DFT results

## AlH(CH3)2 adsorbate on Al/Ni-terminated NiAl(110) with a preadsorbed Me-amd density of 3.0 nm⁻², 1.64 nm² cell, Me-amd: N,N'-dimethylacetamidinate
rev-vdW-DF2 results
remark: this method missed its lab check on clean surfaces; the clean surface's cell may differ in width
adsorption energy relative to that on the clean surface (positive = destabilized): 0.84 eV

## H2 on Rh(111) with 2.5 Me-amd nm⁻² preadsorbed, 1.57 nm² cell, Me-amd: N,N'-dimethylacetamidinate
r²SCAN+rVV10//rev-vdW-DF2 results
remark: the same calculation in rev-vdW-DF2 missed its lab check on clean surfaces; it may split as it lands; the slab's lower magnetic state isn't used; the clean surface's cell may differ in width
adsorption energy relative to that on the clean surface (positive = destabilized): 0.12 eV

## Si3H8 on the Si-terminated CoSi2(111) surface with a precoverage of 3.4 EtCp per nm², 1.49 nm² cell
optB88-vdW//rev-vdW-DF2 results
remark: the same calculation in rev-vdW-DF2 missed its lab check on clean surfaces; the layer has a lower arrangement that the search missed; the clean surface's cell may differ in width
adsorption energy relative to that on the clean surface (positive = destabilized): 0.00 eV

## HCO adsorbed on Ru(0001) precovered with 2.5 acac per nm², 1.59 nm² cell, acac: acetylacetonate
rev-vdW-DF2 results
remark: this method missed its lab check on clean surfaces; an adsorbed state may be short-lived; the clean surface's cell may differ in width
adsorption energy relative to that on the clean surface (positive = destabilized): 0.03 eV

## CH2CH2I adsorbed on Mo(110) already carrying 5.3 I adatoms per square nanometre, 1.12 nm² cell
rev-vdW-DF2 results
remark: this method missed its lab check on clean surfaces; the layer rearranges into a higher form than its reference, and a lower one may exist; an adsorbed state may be short-lived
adsorption energy relative to that on the clean surface (positive = destabilized): 0.63 eV

## SiH3Cl adsorbed on Si-terminated C54-TiSi2(111) precovered with 15.4 F per nm², 1.36 nm² cell
rev-vdW-DF2 results
remark: this method missed its lab check on clean surfaces; the surface itself rearranges; the layer rearranges into a lower form than its reference; a pose with a barely broken bond is lower; an adsorbed state may be short-lived; the layer has a lower arrangement that the search missed; may include a further rebuilding of the surface
adsorption energy relative to that on the clean surface (positive = destabilized): 0.02 eV

## SiH2I2/NiSi(111) adsorption system (Ni/Si-terminated, 1.7 CH2CHCH2/nm² preadsorbed), 1.16 nm² cell
r²SCAN+rVV10//rev-vdW-DF2 results
remark: the same calculation in rev-vdW-DF2 missed its lab check on clean surfaces; an adsorbed state may be short-lived; it may split as it lands; it binds differently on the clean surface
adsorption energy relative to that on the clean surface (positive = destabilized): 0.06 eV